Calculated properties

Compound; Space group; System; Theory; Remark; (0/-1) thermodynamic transition level above the valence band edge [eV]; (0/-1) thermodynamic transition level below the conduction band edge [eV]
AgSnO(AsO4); C2/c, no. 15; Sn_As; r²SCAN with HSE06 band edges; further charges may be stable; 1.24; 1.06